{"compound": "ferromagnetic Co(0001) slab with one Nb-for-Co substitution 1.9 Å below the surface", "method": "rev-vdW-DF2", "z(Nb) − z(top atoms of clean surface) [Å]": -1.89, "off-site displacement of Nb [Å]": 0.06, "Nb–Co NN distance [Å]": 2.50, "Bader net atomic charge Q(Nb) [e]": 1.06, "change in slab magnetic moment [μ_B]": -5.3, "largest shift in a host atom's position [Å]": 0.14}